We ran r²SCAN on an O atom (bonded to 1 In, 1 Ga and 1 Zn; 3.15 Å from the defect) at an O vacancy (charge 0; the missing O was bonded to 1 In, 1 Ga and 1 Zn; nearest metals Zn at 1.6 Å, Ga at 1.8 Å, In at 2.5 Å, Zn at 2.6 Å and In at 3.1 Å) in amorphous InGaZnO4 with a low mass density of 5.24 g cm⁻³ (remark: such values missed their lab check; a learned potential made the glass) and found that its NQCC C_Q for ¹⁷O is 5.38 MHz and its EFG asymmetry parameter η is 0.20.